Calculated properties

compound  symmetry  case  theory  remark  result
antiparallel bilayer PtSe$_2$ sliding from AbC AcB to AbC BaC stacking  -  layers pressed together at 8 GPa, registry given from bottom to top, anions as capital letters  optB86b-vdW  not checked against measurements  in-plane lattice constant held at the single-layer value 3.710 Å; electrostatic potential step change (top − bottom, in vacuum) -279.5 mV; 2D switchable OOP polarization (half the absolute change in dipole moment per area) 1.237 pC/m; 2D elastic stiffness c$_{11}$ (single layer) 72.1 N/m; 2D elastic stiffness c$_{12}$ (single layer) 20.2 N/m
homogeneous gas-phase protolytic reaction between SiCl$_4$ and H$_2$O producing SiCl$_3$OH and HCl  -  -  transition-state theory with Eckart tunneling on PBE0-D3(BJ)//ωB97X-D3(BJ)  the same calculation in ωB97M-V missed its lab check on rates  log₁₀[k$_∞$(100 °C)/(cm³ molec⁻¹ s⁻¹)] -24.6; log₁₀[k$_∞$(200 °C)/(cm³ molec⁻¹ s⁻¹)] -22.1; log₁₀[k$_∞$(300 °C)/(cm³ molec⁻¹ s⁻¹)] -20.4; log₁₀[k$_∞$(400 °C)/(cm³ molec⁻¹ s⁻¹)] -19.2
Ru(PF$_2$)$_2$(PF$_3$)* → Ru(PF$_2$)(PF$_3$)* + PF$_2$* on Ru(0001)  -  -  r2SCAN+rVV10//rev-vdW-DF2  the same calculation in rev-vdW-DF2 missed its lab check; a ligand is bound by another atom than usual  activation energy from the adsorbed reactant 0.98 eV
gallium antimonide  F$\bar{4}$3m  Si on Sb's site at the antiphase boundary on (110), q = -1  r2SCAN (VASP)  -  QTAIM charge of Si in the site adjacent to the fault plane -0.1 e; d$_{min}$(Si–Ga) at the site closest to the fault plane 2.436 Å; distance of the Si atom from its nominal position when occupying the site nearest the fault plane 0.03 Å; Bader charge of Si far from the fault -0.1 e; shortest Si–Ga bond length far from the fault 2.429 Å; Si off-site displacement (far from the fault plane) 0.01 Å
amorphous SiO$_2$ film surface with an areal OH density of 4.1/nm²  -  reaction O-[C4H12NSi]* + HfI4 → O-HfI3* + [C4H12NSi]I at a full inhibitor layer of bis(dimethylamino)dimethylsilane (bound by SiMe2(NMe2)2 + H* → SiC4H12N* + C2H7N; 2.1 per nm²), surface cell area 1.45 nm²  HSE06-D3(BJ)//r2SCAN+rVV10  not checked against measurements; one patch of a glass that a learned potential made; the slab has a lower form  transition-state energy relative to the separated reactants 0.73 eV; activation barrier relative to the adsorbed state 1.67 eV; energy of the adsorbed products relative to the separated reactants 0.28 eV; reaction energy between isolated reactants and isolated products -0.05 eV
pristine molybdenum (110) substrate  -  surface Mo atom (bonded to 10 Mo, and to N of the adsorbate; 0.1 Å above the adsorbate-free surface's top heavy atom; one of 3 alike) beside intact adsorbed benzotriazole, θ = 0.89 nm⁻²  RPBE ΔSCF on r2SCAN+rVV10 geometries  its lab check passed, but had no case like this  Mo 3d5/2 core-level binding energy (CLBE, Fermi-level reference, aligned to one measured peak) 227.83 eV; Mo 3d5/2 core-level shift with respect to the substrate line -0.07 eV
corundum (alumina)  -  V$_{\mathrm{Al}}$–F$_{\mathrm{O}}$ pair, charge -1, spin 1/2, about C1 symmetry, nucleus: O with 3 Al at 1.76 to 1.84 Å, 3.13 Å from the atom with the most spin  PBEsol on HSE06 geometries  -  ¹⁷O isotropic hyperfine coupling constant -8.36 MHz; uniaxial hyperfine constant b of the oxygen-17 nucleus (A∥ = a + 2b) -13.8 MHz; ¹⁷O nuclear quadrupole coupling e²Qq/h 0.95 MHz; net unpaired spin inside the atomic Voronoi polyhedron 0.090 electrons
gas-phase reaction Si(CH3)3(NHSi(CH3)3) + SiH(OSiH3)3 → SiH(CH3)3 + Si(CH3)3(NHSi(OSiH3)3)  -  second reactant: a molecular model of a hydride; surface modeled: silica  PW6B95-D3(BJ)//ωB97X-D3(BJ)  not checked against measurements  enthalpy of reaction at 298 K -22.3 kJ mol⁻¹